Computed values

Formula; Case; Method; Remark; Result
Rh-on-Rh(111) thermal ALD with Rh(C₂H₄)₂(acac) dosed first, HI second and H₂ third; doses: 10 Pa for 2 s then 100 Pa for 10 s then 100 Pa for 10 s, with 5 s purges, acac: acetylacetonate; a mean-field microkinetic model on RPBE//rev-vdW-DF2 (worse than guessing on published processes); "this model missed its lab check; the model has no sink for the precursor's carbon, so any that stays limits growth; no growth of Rh; that may be false, as this functional puts deposition too far uphill"; "net growth per cycle (GPC) of Rh at 100 °C 0.00 atoms/nm²; net growth per cycle (GPC) of Rh at 200 °C 0.00 atoms/nm²; net growth per cycle (GPC) of Rh at 300 °C 0.00 atoms/nm²; net growth per cycle (GPC) of Rh at 400 °C 0.00 atoms/nm²"
RhCl₃/purge/SiH₂Cl₂/purge sequence for thermal RhSi ALD on MnP-structured RhSi(011) with Si termination (cell axes b < a < c); doses: 10 Pa for 2 s then 100 Pa for 10 s, with 5 s purges; a mean-field microkinetic model on rev-vdW-DF2 (worse than guessing on published processes); "this model missed its lab check; growth from the precursor alone may be false; some by-products' volatility is assumed; saturation is unsure, as dense layers rebuild the surface; self-limited growth, off the film's composition; growth may be false, as a reactant would probably just condense"; "net growth per cycle (GPC) of Rh at 100 °C 1.3 atoms/nm²; net growth per cycle (GPC) of Si at 100 °C 0.00 atoms/nm²"